Calculated properties

amorphous 3:1:1 indium-gallium-zinc oxide, O atom (bonded to 2 In and 2 Zn; 3.27 Å from the defect) at an O vacancy holding one H (charge -1; as H on metal; the missing O was bonded to 2 In and 1 Zn; nearest metals In at 1.6 Å, In at 2.1 Å, In at 2.2 Å, Zn at 2.6 Å and Zn at 3.1 Å)
functional: DFT-r2SCAN
remark: not checked against measurements; a learned potential made the glass; it may ionize in a larger cell; metals trap two of the electrons, and in HSE06 such forms are almost never as stable as charge +1; without the cell's charged background, about 0.2 eV higher per unit of positive charge; with the core hole its sign may differ
initial-state O 1s core-level binding energy shift relative to the O average in the defect-free film: -0.23 eV
initial-state chemical shift of the O 1s XPS binding energy from the same atom's defect-free value: -0.09 eV

gaseous [LiCl]2, name: lithium chloride dimer
functional: B2GP-PLYP-D3(BJ)//ωB97X-D3(BJ)
remark: not checked against measurements
IP_vert: 10.57 eV
adiabatic ionisation energy: 9.44 eV

SiH3(NiPr2) adsorbed on bare Ir(111), coverage 0.98 per nm², reacted: split into SiC6H14N (on Ir) and 3 × H (on Ir), 3 Si-H bonds opened
functional: r2SCAN+rVV10
remark: this method missed its lab check; other products may be lower
E_ads for reactive adsorption from the gas phase (negative if exothermic): -4.51 eV

adlayer of EtCp on Si-terminated CoSi2(111), simulation cell of 1.49 nm² in the surface plane
functional: RPBE//rev-vdW-DF2
remark: not checked against measurements; lies above a mixture of thinner and denser layers in rev-vdW-DF2
E_form per adsorbate (mean, 3.4 nm⁻², reference states CH4(g), H2(g)): 9.02 eV

methylated amorphous SiO2 (a model of SiOCH), with 2.8 Si-CH3 and 1.4 OH per nm², reaction O-H* + SiH3Cl → O-SiH3* + HCl, 1.45 nm² cell
functional: r2SCAN+rVV10
remark: one patch of a glass that a learned potential made; the slab may have a lower form
H–Cl separation at the saddle point for the bond that forms: 2.16 Å
Si–O separation at the saddle point for the bond that forms: 1.94 Å
d_TS(O–H) of the bond cleaved in the reaction: 0.98 Å
d_TS(Si–Cl) of the bond cleaved in the reaction: 2.28 Å
lower bound for the imaginary normal-mode frequency of the first-order saddle point: 161 cm-1
zero-point energy correction to the transition-state energy relative to the separated reactants: 0.05 eV

gaseous Sn(NMe2)3, name: tris(dimethylamido)tin
functional: ωB97X-D3(BJ)
Hirshfeld partial charge on tin: 0.44 e
Hirshfeld charge on each NMe2 ligand: -0.15 e
Hirshfeld N_α − N_β for the Sn atom: 0.46
spin population on each dimethylamido group from Hirshfeld partitioning: 0.18

InGaZnO4 (P2/m, #10), In vacancy defect (VIn), ordered cation arrangement, at the In site with 6 O nearest neighbours, mean distance 2.19 Å, net magnetization 1 μB in charge state -2 and 0 μB in charge state -3
functional: DFT-r2SCAN
configuration-coordinate difference ΔQ between the q = -2 and q = -3 equilibrium geometries: 0.96 amu^½ Å
largest single-atom relaxation between charge states -2 and -3: 0.04 Å

W2C (P-31m), Si migration by the vacancy mechanism, on W's site, paired with a vacancy of W, rich limits set by the pure elements or spontaneous vacancies, ignoring other compounds
functional: PBEsol on r2SCAN geometries
remark: the same calculation in r2SCAN missed its lab check; diffusion in real samples may be far faster
W-rich activation energy for diffusion via equilibrium vacancies: 3.85 eV
C-rich activation energy for diffusion via equilibrium vacancies: 3.75 eV

Hf(NMe2)4 adsorbed on Ge(100)-(2×1), with one H on each dimer atom, non-dissociative adsorption, θ = 0.78 nm⁻²
functional: r2SCAN+rVV10
Bader charge on the adsorbate (net, positive for electron loss): 0.00 e
vacuum-level change caused by the adsorbate: -0.24 eV

an isolated pair of neutral Ru and W atoms, lowest electronic state found, the interaction energy over the bare nuclei's repulsion
functional: scalar-relativistic r2SCAN
remark: not checked against measurements; lacks spin-orbit coupling, which matters here
screening function at r = 1.8 Å: -8.72e-05
screening function at r = 2 Å: -0.000155

the gas-phase dissociative ionization e⁻ + SiH2(iBu) → SiH2⁺ + iBu + 2 e⁻
functional: ωB97M-V//ωB97X-D3(BJ)
remark: not checked against measurements
E_th (thermochemical, 0 K): 11.57 eV

Ru(0001), with a quarter layer of O in hcp hollows (2×2), F atom (bonded to 3 Ru of the surface) of reacted SF4 (split into F3S (on Ru) and F (on Ru)), coverage 0.99 per nm²
functional: r2SCAN ΔSCF on r2SCAN+rVV10 geometries
remark: not checked against measurements; other products may be lower
F 1s binding energy shift relative to the average over inequivalent F atoms bonded to S in gas-phase SF4, with the adsorbate-free surface's work function added: -5.71 eV
initial-state part of the F 1s shift (relative to F bonded to S in gaseous SF4, the mean over its unlike such atoms, after adding the adsorbate-free surface's work function): -1.52 eV
final-state (screening) part of the F 1s shift (relative to F bonded to S in gaseous SF4, the mean over its unlike such atoms, after adding the adsorbate-free surface's work function): -4.19 eV

N in place of one Mo atom 1.2 Å below the Si-terminated hexagonal MoSi2(10-11) surface, N relaxes off the site
functional: RPBE on rescaled rev-vdW-DF2 geometries
remark: the same calculation in rev-vdW-DF2 missed its lab check on pure metals
reaction energy of N-for-Mo substitution by NH3 gas, with 3/2 H2(g) and solid Mo as by-products: 2.10 eV
seg. energy (ref. like site at depth 4.6 Å, negative favors this site): -2.70 eV

In2O3 (amorphous), O atom (bonded to 3 In; 3.93 Å from the defect) at interstitial H (charge -1; as H on metal; nearest metals In at 1.9 Å, In at 2.0 Å, In at 2.9 Å, In at 3.0 Å and In at 3.2 Å)
functional: DFT-r2SCAN
remark: such values missed their lab check; a learned potential made the glass; usually not the lowest form at this charge
¹⁷O quadrupolar coupling constant C_Q: 5.22 MHz
EFG asymmetry parameter η: 0.38

PtSi (Pnma, #62), isolated [010] wire in vacuum, 0.57 nm in diameter,, 6 atoms/cell, cell formula Pt3Si3, 300 K, I ∥ wire axis
functional: DFT-r2SCAN
remark: not checked against measurements; magnetic here, unlike the bulk, perhaps spuriously; another spin state competes
Sharvin conductance at a Fermi-level offset of -0.2 eV: 3.51 G₀
Sharvin conductance at a Fermi-level offset of -0.1 eV: 3.14 G₀
Sharvin conductance at a Fermi-level offset of +0.1 eV: 2.09 G₀
Sharvin conductance at a Fermi-level offset of +0.2 eV: 1.39 G₀

pristine Cu(111), reaction HfCp(NMe2)3 → C11H22HfN3* + H* (by C-H scission; HfCp(NMe2)3 = (cyclopentadienyl)tris(dimethylamido)hafnium) at a full inhibitor layer of methanesulfonic acid (bound by MeSO3H → CH3SO3* + ½ H2; 5.4 per nm²), lateral cell area: 1.48 nm²
functional: r2SCAN+rVV10
remark: not checked against measurements; a spectator ligand has slipped on or left its metal; the inhibitors move aside, over an unknown barrier; the reference layer relaxed to a lower form
reaction energy to the adsorbed products, relative to the separated reactants: -0.08 eV

AlN (P63mc, #186), C substituting for N at the I2 intrinsic stacking fault on (0001), defect charge of -1
functional: DFT-r2SCAN
remark: not checked against measurements
dopant segregation energy at the site closest to the fault plane, taken from the side of the polar fault with the lower dopant energy, negative values meaning segregation is favored: 0.296 eV
dopant segregation energy at the most favorable site near the fault, taken from the side of the polar fault with the lower dopant energy, negative values meaning segregation is favored: 0.003 eV

reaction Mo(C6H6)(CO)3* + O* → Mo(CO)3* + cyclo[CH(O)CHCHCHCHCH]* on Mo(110)
functional: harmonic transition-state theory on RPBE//rev-vdW-DF2
remark: only an estimate, as no saddle converged
log10 of the forward reaction rate per site in s⁻¹ at unit coverages and 200 °C: -24.7
log10 of the forward reaction rate per site in s⁻¹ at unit coverages and 300 °C: -18.1
log10 of the forward reaction rate per site in s⁻¹ at unit coverages and 400 °C: -13.4
log10 k_b (s⁻¹ per site, unit coverages) at 300 °C: -5.9

vacant O site in amorphous Ga2O3, 180-atom model no. 4
functional: HISS
remark: a learned potential made the glass; not checked against measurements; corrected for the glass's own relaxation
+2/0 transition level depth below the conduction band edge, from the global-minimum site of each charge state: 0.56 eV

I2 stacking fault on (0001) in a random wurtzite Zn0.833Mg0.167O alloy, unsegregated
functional: DFT-r2SCAN
remark: this method missed its lab check
stacking fault energy (SFE): 87.3 mJ/m²

HfAu3 (Pmmn, #59), after r2SCAN structural relaxation, unit cell with a < c < b
functional: DFT-r2SCAN
G/A (ballistic) across (111): 0.513 ×10¹⁵ S/m²

periodic (001) heterostructure of rutile-structured TiO2 and SiO2, single-domain P21/c phase at 0 K, repeating sequence of 2 and 1 cation layers, strain clamped at the stress-free state, undistorted rutile axes with a ≤ b
functional: DFT (LDA)
remark: the same calculation in r2SCAN+rVV10 missed its lab check; undoped rutile TiO2 comes out much too soft
relative permittivity perpendicular to the layers, evaluated between ±1 MV/cm: 53.1
change in cross-plane polarization from 0 to 1 MV/cm: 4.61 μC/cm²
energy stored per unit volume at 1 MV/cm along the layer normal: 2.31 J/cm³

the aqueous cleavage of the Ge-O bond of Ge(OH)3-OSiH3 (a cluster model of SiGe's oxide) by HF with H3O⁺, 3 further explicit waters, etchant at 1 mol/L, its parts already together, associative path
functional: PBE0-D3(BJ)/SMD//B3LYP-D4
remark: this method missed its lab check
reactant-complex free energy at 25 °C, referenced to the free reactants: 22.1 kJ/mol
Gibbs free energy of the first transition state (Ge-F bond formation and H transfer) relative to the separated reactants at 25 °C: 40.8 kJ/mol
Gibbs free energy of the first intermediate (adduct) relative to the separated reactants at 25 °C: 31.8 kJ/mol
G(INT2, adduct) − G(separated reactants) at 25 °C: 24.6 kJ/mol
ΔG(separated reactants → Ge-O cleavage TS3) at 25 °C: 28.6 kJ/mol
product-complex free energy at 25 °C, referenced to the free reactants: 22.7 kJ/mol

zincite (ZnO), N–Li complex (N_O–Li_i), defect charge of 0
functional: DFT-r2SCAN
Bader charge of one O atom 3.5 Å from the defect center: -1.28 e
Bader charge of one Zn atom 3.7 Å from the defect center: 1.28 e
Bader charge of one O atom 4.1 Å from the defect center: -1.27 e
q_Bader(O) averaged over 2 atoms 4.9 Å from the defect center: -1.27 e